Formula & Space group & Functional & Remark & Energy measured from that of the P-6m2 ordering with an unlike-pair fraction of 38% [meV/atom] \\
\hline
Ca₃SSe₂ & P3m1 & RPBE & doubtful: it includes the strain energy of another functional's geometry & -4.907 \\